| Crystal | Symmetry | Case | experimental value | Theory | Result |
|---|---|---|---|---|---|
| AlB2 | P6/mmm, hexagonal | - | density 3.19 g/cm³ (298 K) | r²SCAN | mass per unit volume 3.18 g/cc; formation energy with respect to competing phases 18 meV/atom; cohesive energy 5.37 eV atom⁻¹; N(EF) 0.12 per eV per atom |
| VTi2O4 | Fdd2, orthorhombic | - | - | HSE | mass per unit volume 4.63 g/cc |
| NiTaAs | Pnma, orthorhombic | - | - | r²SCAN+rVV10 | mass per unit volume 12.54 g/cc; formation energy with respect to competing phases 26 meV/atom; cohesive energy 5.88 eV atom⁻¹; N(EF) 0.12 per eV per atom |
| rhombohedral Sb2Te3 | R-3m | - | density 6.5 g/cm³ (rhombohedral), cohesive energy 2.53 eV per atom (heats of formation) | r²SCAN+rVV10 | mass per unit volume 6.33 g/cc; cohesive energy 2.75 eV atom⁻¹ |
| Al5Ti2Zr | I4/mmm, tetragonal | - | - | r²SCAN | mass per unit volume 4.02 g/cc; formation energy with respect to competing phases 7 meV/atom; cohesive energy 4.64 eV atom⁻¹; N(EF) 0.52 per eV per atom |
| Al3ZnLa | I4mm, tetragonal | - | - | r²SCAN | mass per unit volume 4.67 g/cc; formation energy with respect to competing phases -17 meV/atom; cohesive energy 3.71 eV atom⁻¹; N(EF) 0.27 per eV per atom |
| Mg3SeS2 | P-3m1, trigonal | - | - | r²SCAN | mass per unit volume 3.22 g/cc; formation energy with respect to competing phases 15 meV/atom; cohesive energy 3.85 eV atom⁻¹ |
| Al2La3Ge2 | Immm, orthorhombic | non-spin-polarized | - | r²SCAN | mass per unit volume 5.57 g/cc; cohesive energy 4.61 eV atom⁻¹; N(EF) 0.933 per eV per atom |
| SiC2N4 | Pn-3m, cubic | - | - | r²SCAN | mass per unit volume 1.23 g/cc; formation energy with respect to competing phases 222 meV/atom; cohesive energy 5.79 eV atom⁻¹ |
| SnIrY | Pnma, orthorhombic | - | - | r²SCAN | mass per unit volume 10.43 g/cc; formation energy with respect to competing phases -73 meV/atom; cohesive energy 5.74 eV atom⁻¹; N(EF) 0.47 per eV per atom |
| HI3 | P21/c, monoclinic | - | - | r²SCAN+rVV10 | mass per unit volume 4.35 g/cc; cohesive energy 1.62 eV atom⁻¹ |
| HfZrC | Imma | - | - | GGA-PBEsol | mass per unit volume 9.45 g/cc; formation energy with respect to competing phases 6 meV/atom; N(EF) 0.29 per eV per atom |
| Ir2NbTi | P4/mmm, tetragonal | - | - | r²SCAN | mass per unit volume 14.19 g/cc; formation energy with respect to competing phases -9 meV/atom; cohesive energy 7.14 eV atom⁻¹; N(EF) 0.30 per eV per atom |
| ZnBa3O4 | Pnma, orthorhombic | - | - | r²SCAN | mass per unit volume 6.31 g/cc; formation energy with respect to competing phases 86 meV/atom; cohesive energy 4.80 eV atom⁻¹ |
| Mn2SbO6As | Pnma, orthorhombic | - | - | r²SCAN+U | mass per unit volume 4.82 g/cc; formation energy with respect to competing phases 16 meV/atom |
| Sn2Mn | I4/mcm, tetragonal | - | - | r²SCAN | mass per unit volume 7.68 g/cc; cohesive energy 3.23 eV atom⁻¹; N(EF) 0.36 per eV per atom |